Simulation summary

## cubic LuH₂, +1.5% shear deformation between [001] and [110]
HSE06 results
density of states within about 0.2 eV of the Fermi level: 0.160 states/eV per atom
mean Fermi velocity: 8.739 10⁵ m/s
energy relative to the unstrained cell: 0.610 meV/atom
shear stress: 1.241 GPa

## VCo₃S₄ (#215), fixed VCo₃Se₄ cell
r²SCAN results
lowest optical phonon at the zone centre (negative if imaginary): 119.5 cm⁻¹

## Mn₂CoAl (#216)
HSE06 results
remark: doubtful: the run may have ended in a false, metastable or unconverged electronic or spin state
volume: 13.2 Å³/atom

## RuPdNi₂ (#123)
LDA results
formation energy: 0.20 eV/atom

## Ta₃AlC (#63)
r2SCAN+SOC results
density of states within about 0.2 eV of the Fermi level: 0.318 states/eV per atom

## In₃Al₂P₄Sb (#44)
r²SCAN results
volume: 25.2 Å³/atom

## ErSc3In2N6 (P3m1)
PET-OMat-S (machine-learned potential) results
remark: without LO-TO splitting
highest zone-center phonon frequency: 608 cm-1

## tetragonal PtS, -0.5% [100] uniaxial strain
CHGNet 0.3.0 (machine-learned potential) results
energy relative to the unstrained cell: 0.062 meV/atom
uniaxial stress, positive in tension: -0.141 GPa

## CaMgSn₂O₆ (#44)
r²SCAN results
density: 5.537 g/cm³
mean distance to the nearest neighbour: 2.071 Å
lattice constant a: 5.653 Å
lattice constant b: 7.817 Å
lattice constant c: 5.399 Å
mean distance from Ca to its 5 nearest neighbours: 2.370 Å

## Hf₂ZrSSe₅ (#8)
DD-r2SCANH results
computed band gap: 1.36 eV

## Y₂C₃N₆ (#12), +1.2% (001) biaxial strain
PBEsol results
energy relative to the unstrained cell: 1.841 meV/atom
mean in-plane stress, positive in tension: 1.930 GPa

## CsKSeS (#156)
PET-MAD-S 1.6 (machine-learned potential) results
volume: 37.8 Å³/atom

## CuSiO3 (Pmma), +3% uniaxial strain along [010]
HSE06+D3(BJ) results
remark: not the ground state
lowest optical phonon at the zone centre (negative if imaginary): 44.34 cm⁻¹

## BaSrCuO₂Se (#139), +1.5% (001) biaxial strain
r2SCAN+SOC results
density of states within about 0.4 eV of the Fermi level: 0.339 states/eV per atom
energy relative to the unstrained cell: 5.367 meV/atom
mean in-plane stress, positive in tension: 2.848 GPa

## Mg₃MoAs₄ (#31)
PBEsol results
lowest optical phonon at the zone centre (negative if imaginary): 24.80 cm⁻¹

## PdPt5Ag2 (P2/m)
PBEsol results
density of states within about 0.4 eV of the Fermi level: 1.147 states/eV per atom
shear modulus (Hill average): 64.97 GPa
Young's modulus (Hill average): 178.1 GPa
highest zone-centre vibration of the computed cell: 221.6 cm⁻¹
energy of mixing from Pt3Ag and Pd3Ag in the R-3m structure: -13.96 meV/atom
Poisson's ratio (Hill average): 0.370